Simulation summary

orthorhombic NiBa$_2$O$_3$ in Cmcm by r2SCAN+U => net magnetization 0.0 Bohr magnetons per atom
monoclinic RhNaK$_2$F$_6$ in Cc by r²SCAN => net magnetization 0.0 Bohr magnetons per atom
tetragonal Rh$_4$BaGe$_4$ in I4/m by r²SCAN => net magnetization 0.0 Bohr magnetons per atom
orthorhombic RhScSi$_2$ in Pnma by r²SCAN => net magnetization 0.0 Bohr magnetons per atom
monoclinic niobium oxytriiodide in C2 by r2SCAN+rVV10 => net magnetization 0.0 Bohr magnetons per atom
tetragonal InNb$_2$B$_2$ in P4/mbm by r²SCAN => net magnetization 0.0 Bohr magnetons per atom
rhombohedral U$_3$NaO$_8$ in R$\bar{3}$ by r2SCAN+U => net magnetization 0.2 Bohr magnetons per atom
Rb2PdSe2S4 in P42/m by r2SCAN+rVV10 => net magnetization 0.0 Bohr magnetons per atom
Cs2CoCl4 in Pnma by r²SCAN => net magnetization 0.0 Bohr magnetons per atom
ThAsI in R-3m by r2SCAN+D4 => net magnetization 0.0 Bohr magnetons per atom
trigonal Eu$_6$N$_3$Br$_2$F in P$\bar{3}$m1 by r²SCAN (remark: the magnetic order is undecided) => net magnetization 3.5 Bohr magnetons per atom
orthorhombic SnNi$_3$P$_2$ in Cmc2$_1$ by r²SCAN => net magnetization 0.0 Bohr magnetons per atom
rhombohedral cuprous chromite in R$\bar{3}$m by r2SCAN+rVV10 => net magnetization 0.0 Bohr magnetons per atom
SrAl2O4 in P6322 by GGA-PBE => net magnetization 0.0 Bohr magnetons per atom
Cu2OCl2 in Fddd by r2SCAN+rVV10 => net magnetization 0.0 Bohr magnetons per atom
hexagonal AuK$_2$Rb$_2$Sb in P$\bar{6}$m2 by r2SCAN+rVV10 => net magnetization 0.0 Bohr magnetons per atom
CuAlPN3 in C2221 by r2SCANh => net magnetization 0.0 Bohr magnetons per atom
monoclinic RuCu$_2$Na$_2$O$_6$ in C2/m by r²SCAN => net magnetization 0.0 Bohr magnetons per atom
cubic Ru$_2$MnNb in Fm$\bar{3}$m by GGA-PBE => net magnetization 1.0 Bohr magnetons per atom
orthorhombic NiFeB$_2$ in Pmmn by r²SCAN => net magnetization 0.5 Bohr magnetons per atom
monoclinic Fe$_2$LiF$_6$ in C2 by r²SCAN => net magnetization 0.3 Bohr magnetons per atom
tetragonal KClF$_2$ in P4/mmm by r2SCAN+rVV10 => net magnetization 0.0 Bohr magnetons per atom
hexagonal Laves phase Ir$_2$Mg by r²SCAN => net magnetization 0.0 Bohr magnetons per atom
tetragonal VScAs in I4/mmm by r²SCAN => net magnetization 0.0 Bohr magnetons per atom
hexagonal Mn$_2$Ca in P6$_3$/mmc by r²SCAN => net magnetization 0.0 Bohr magnetons per atom
cubic Fr$_2$LiOsC$_6$N$_6$ in Fm$\bar{3}$m by r2SCAN+rVV10 => net magnetization 0.1 Bohr magnetons per atom
tetragonal AuNiRb$_2$F$_6$ in P4/mmm by r2SCAN+U => net magnetization 0.0 Bohr magnetons per atom
monoclinic Tl$_4$TeO$_5$ in P2$_1$ by r2SCAN+rVV10 => net magnetization 0.0 Bohr magnetons per atom
tetragonal Al$_4$MoTi$_3$ in I4/mmm by r²SCAN => net magnetization 0.0 Bohr magnetons per atom
cubic sodium nickel fluoride in Pm$\bar{3}$m by r2SCAN+U => net magnetization 0.0 Bohr magnetons per atom [lab value: NaNiF3 (phase not stated): saturation moment per atom = 0.0118 μB (in a saturating field, 77 K, weak ferromagnetic moment of canted antiferromagnet)]
rhombohedral HfBeO$_3$ in R$\bar{3}$c by r²SCAN => net magnetization 0.0 Bohr magnetons per atom
orthorhombic lithium ditungstate in Imm2 by GGA-PBE => net magnetization 0.0 Bohr magnetons per atom